Simulation summary

Compound & Symmetry & Functional & Result \\
\hline
potassium palladium hydride K8Pd3H8 & C2/m & DFT (r2SCAN) & nearest neighbours (Pd–H) 1.68 Å; nearest neighbours (K–H) 2.73 Å \\
bismuth neptunium oxide BiNpO4 & P4/mmm & DFT (r2SCAN) & nearest neighbours (Np–O) 2.29 Å; nearest neighbours (Bi–O) 2.42 Å \\
B3H12RbSr & Pna2_1 & DFT (r2SCAN) & nearest neighbours (B–H) 1.21 Å; nearest neighbours (Sr–H) 2.51 Å; nearest neighbours (Rb–H) 2.82 Å \\
VZn2In intermetallic & P4/mmm & DFT (r2SCAN) & nearest neighbours (V–Zn) 2.82 Å; nearest neighbours (Zn–In) 2.82 Å \\
BaBiO2(NO3) & Cm & DFT (r2SCAN) & nearest neighbours (N–O) 1.25 Å; nearest neighbours (Bi–O) 2.19 Å; nearest neighbours (Ba–O) 2.65 Å \\
barium zirconium sulfide BaZrS3 & P6_3/mmc & r2SCAN+rVV10 & nearest neighbours (Zr–S) 2.55 Å; nearest neighbours (Ba–S) 3.43 Å \\
Cu15Ga intermetallic & P4/mmm & DFT (r2SCAN) & nearest neighbours (Cu–Cu) 2.52 Å; nearest neighbours (Cu–Ga) 2.55 Å \\
Rb2NiS2 & Immm & r2SCAN+rVV10 & nearest neighbours (Ni–S) 2.25 Å; nearest neighbours (Rb–S) 3.33 Å \\
RbK2Bi intermetallic & Fm-3m & r2SCAN+rVV10 & nearest neighbours (K–Bi) 3.72 Å; nearest neighbours (Rb–K) 3.72 Å \\
Rh4AuAl5 & P4/mmm & DFT (r2SCAN) & nearest neighbours (Rh–Al) 2.57 Å; nearest neighbours (Au–Al) 2.76 Å \\
CsHgPaBr6 & P-31c & r2SCAN+rVV10 & nearest neighbours (Pa–Br) 2.71 Å; nearest neighbours (Hg–Br) 3.60 Å; nearest neighbours (Cs–Br) 4.00 Å \\
CuLaO8S2 & P-3m1 & DFT (r2SCAN) & nearest neighbours (S–O) 1.48 Å; nearest neighbours (Cu–O) 2.22 Å; nearest neighbours (La–O) 2.53 Å \\